Calculated properties

| Formula | Space group | Functional | Result |
|---|---|---|---|
| NaCa2AuO4 | P4/m | r²SCAN | net spin moment 0.00 μ_B/atom |
| Si2IBr4 | P-1 | r²SCAN+D4 | ρ 3.30 g/cc; E_compound − E_competing phases 193 meV per atom |
| LiCo2CrS4 | R-3m | r²SCAN | max. atomic moment 2.72 μB; volume magnetization μ0M 0.00 T; ferromagnetic stabilization energy relative to the lowest competing magnetic order -91.5 meV per magnetic atom |
| CsBi | P41 | GGA-PBE | calculated minimum direct band gap 0.53 eV |
| LuCmO3 | Cm | r²SCAN | ρ 11.05 g/cc; E_compound − E_competing phases 25 meV per atom; cohesion energy 6.98 eV atom⁻¹ |
| BiAs3Te6 | Cm | HSE | calculated E_gap 0.83 eV |
| CaLu2HfO6 | Pc | r²SCAN+U ΔSCF, scaled to measurement | position of the lowest-energy 4f-5d absorption band of Eu(II) 2.73 eV; Eu²⁺ 5d–4f emission energy 1.26 eV |
| CrVMoO7 | R3 | r²SCAN+U | ΔEf -2.17 eV atom⁻¹ |